{"compound": "AuCu₂In", "space_group": "P3m1, trigonal", "method": "PET-OMat-S (machine-learned potential)", "remark": "doubtful: it relaxed to a cell whose proportions differ from the given one's by over 8%", "elastic modulus C11 [GPa]": 81.06, "elastic modulus C12 [GPa]": 82.06, "elastic modulus C13 [GPa]": 85.60, "elastic modulus C33 [GPa]": 168.1, "elastic modulus C44 [GPa]": 40.40}